amorphous In-Ga-Zn-O (In:Ga:Zn = 5:1:6), In atom (bonded to 6 O at 2.08 to 2.37 Å), defect-free, melt-quenched sample 7; r²SCAN with semicore states (remark: such values missed their lab check, which had only other elements; a learned potential made the glass); quadrupole coupling C_Q of ¹¹⁵In 269 MHz
wurtzite AlN, Zr–B complex (Zr_Al–B_Al), charge -1, spin 1, about Cs symmetry, nucleus: Al with 4 N at 1.90 to 1.91 Å, 2.97 Å from the atom with the most spin, mean of 2 alike; PBEsol on HSE06 geometries (remark: sensitive to the k-mesh; the isotropic part lacks core polarization); isotropic ²⁷Al hyperfine coupling a 15.1 MHz; axial ²⁷Al hyperfine coupling b (A∥ = a + 2b) 3.49 MHz
P-4m2 phase of Si₃Ge with boron substituted for 1.04% of its silicon atoms (3.8×10²⁰ dopants per cm³), ordered alloy, periodic array of neutral dopants, site beside 4 Si, at the undoped r2SCAN lattice, site symmetry -42m; DFT-r2SCAN (remark: not checked against measurements; another form is close in energy, and other methods may prefer it); linear lattice strain per dopant density -6.09 Å³; calculated change in the band gap from the dopants' lattice strain alone -0.018 eV
c-Si, N–Bi complex (Nᵢ–Bi_Si), net spin moment: 1 μB for charge +1, 0 μB for charge 0; HISS (remark: such values missed their lab check); relaxation energy (charge +1, from the geometry of charge 0) 0.38 eV; Huang Rhys factor (charge +1, from the geometry of charge 0) 39; effective phonon energy (charge +1, along the +1/0 configuration coordinate) 10 meV; relaxation energy (charge 0, from the geometry of charge +1) 0.55 eV; Huang Rhys factor (charge 0, from the geometry of charge +1) 25; effective phonon energy (charge 0, along the +1/0 configuration coordinate) 22 meV
the aqueous equilibrium [Au(NO3)(H2O)3]²⁺ ⇌ [Au(NO3)(OH)(H2O)2]⁺ + H⁺, ligand, in any protonation state: nitrate; ωB97M-V/SMD//B3LYP-D4 with 12 explicit outer waters (remark: this method missed its lab check; the method's mean absolute error on like measurements is 1.6 log units); pKa at 25 °C -3.0; standard Gibbs energy of reaction at 25 °C -17.2 kJ/mol
α-cristobalite SiO₂(101) with single silanols (one OH per surface Si) at 4.9 per nm², reaction O-Mn(iPr-amd)* + H2S → O-Mn(SH)* + HiPr-amd (co-reactant's ligand exchange; following O-H* + Mn(iPr-amd)2 → O-Mn(iPr-amd)* + HiPr-amd; the grafted Mn is bonded to one O and one OH of the surface; iPr-amd = N,N'-diisopropylacetamidinato), A = 1.63 nm² per surface cell; rev-vdW-DF2//r²SCAN+rVV10 (remark: not checked against measurements); adsorption energy before reaction (negative if bound) -0.43 eV; reaction energy (from the separated reactants to the separated products) 0.36 eV; reaction energy (from the separated reactants to the separated products, at the best site found) 0.15 eV; reaction energy (from the separated reactants to the adsorbed products, before desorption) -1.36 eV; desorption energy of the gaseous product 1.72 eV
a shorted capacitor of wurtzite Al0.75Y0.25N (0001) between B-ended ZrB2(0001) electrodes, 8 cation planes thick, ordered alloy with zigzag chains of the rarer cation, AlB2-type ZrB2 strained to fit the film, abrupt single-domain model; PBEsol with a finer k-mesh on r²SCAN+rVV10 geometries (remark: the same calculation in HSE06 missed its lab check; the electrode is strained by up to 5.6%); electron barrier (interface that the polarization points away from) 0.73 eV; electron barrier (interface that the polarization points toward) 1.69 eV; hole barrier (interface that the polarization points away from) 1.99 eV; hole barrier (interface that the polarization points toward) 1.03 eV
2H-MoSe₂, Ag at an interstitial site, under the most favourable growth conditions for the dopant, Δμ_Ag = 0 eV relative to the elemental phase; r²SCAN+rVV10 with HSE06 band edges (remark: a lower state may be missing; not checked against measurements); formation energy with Fermi level at valence band top (charge +1) 1.13 eV; formation energy with Fermi level at valence band top (charge 0) 2.45 eV; formation energy with Fermi level in mid gap 1.83 eV
Ir(hfac)(CO)₂* → Ir(hfac)(CO)* + CO* step on an iridium(211) surface precovered with 5.5 hydrogen atoms per nm², 1.82 nm² cell, hfac: hexafluoroacetylacetonate; harmonic transition-state theory on RPBE//rev-vdW-DF2 (remark: may be too fast, as any rise to the separated fragments isn't counted); log10 of the forward rate constant in s⁻¹ (200 °C) 12.5; log10 of the forward rate constant in s⁻¹ (300 °C) 12.6; log10 of the forward rate constant in s⁻¹ (400 °C) 12.6; log10 of the reaction probability per collision from the gas (300 °C, if the layer doesn't block it) -4.3
monoclinic (P21/c) Hf0.5Zr0.5O2 with La on 3.12% of the cation sites and P on 3.12% of the cation sites, stress-free, one quasi-random Hf15Zr15LaPO64 cell; HSE06 on r²SCAN+rVV10 geometries (remark: not checked against measurements); energy relative to the polar Pca21 phase -44.6 meV per formula unit
fluorinated rutile GeO₂(110) slab (initially 5.6 terminal F nm⁻² and 5.6 μ-F nm⁻²) with 3.7 O nm⁻² exchanged for 2 F each, surface area of 1.07 nm² per cell; r²SCAN+rVV10 (remark: a rebuilt layer, which a real surface needn't reach; sensitive to the slab's thickness); mean length of the intact back bonds to F before the modification (lifted surface Ge bonded to 1 F of the added atoms) 1.916 Å; mean length of the intact back bonds to F after the modification (lifted surface Ge bonded to 1 F of the added atoms) 1.697 Å
gaseous B(iPr)Cl2, name: dichloro(isopropyl)borane; G0W0@ωB97X-D3(BJ)//ωB97X-D3(BJ); binding energy of occupied level 7 (counted from the highest, with levels of like energy grouped) 14.1 eV; binding energy of occupied level 8 (counted from the highest, with levels of like energy grouped) 14.2 eV; binding energy of occupied level 9 (counted from the highest, with levels of like energy grouped) 14.9 eV; binding energy of occupied level 10 (counted from the highest, with levels of like energy grouped) 15.5 eV; binding energy of occupied level 11 (counted from the highest, with levels of like energy grouped) 16.0 eV; binding energy of occupied level 12 (counted from the highest, with levels of like energy grouped) 17.1 eV
Sc diffusion along the Ru(0001)/Ti-terminated TiN(111) coincidence interface, 16:13 lattice match, 13.9° rotation, strains of 0.3% and 0.3% in TiN; DFT-r2SCAN (remark: this method missed its lab check; an idealized interface); migration barrier of the pair of substitutional Sc and a vacancy on Ru sites (along [2-1-10]) 2.60 eV; migration barrier of the pair of substitutional Sc and a vacancy on Ru sites (along [01-10]) 2.60 eV
a 3-atom Ru cluster on bare InP(110), lowest form found, including any reaction with the surface; DFT-PBEsol (remark: the same calculation in r2SCAN+rVV10 missed its lab check; an atom lies within the surface; it reacts with the surface, and a lower structure may well be missing); binding energy per atom against isolated adatoms (positive if bound) 1.01 eV; energy per atom relative to the bulk metal 0.63 eV
MoS₂ monolayer with 5.7 added O atoms/nm², recoil ejection of SO2 from the surface, SO₂ kicked collectively along the outward normal, 2 S–O + 1 S–Mo bonds to the surface, S depth 1.18 Å below the top atom, cell area 1.40 nm², 0 K; r²SCAN molecular dynamics (remark: not checked against measurements; may be off, as the trajectory didn't conserve energy well); outward kinetic energy left to the SMoO6 once it has escaped (estimated after a recoil of 3.316 eV) 0.55 eV
third intermediate (INT3) in the aqueous HF cleavage of the Si-N bond of SiF₃-N(SiH₃)₂, a silicon nitride cluster model, 4 further explicit waters, etchant at 1 mol/L, associative path; at this point: adduct; B3LYP-D4/C-PCM; Si-N distance (bond to the leaving group) 2.005 Å; Si-O distance (new bond) 1.828 Å; angle between the new bond and the bond to the leaving group 87 degrees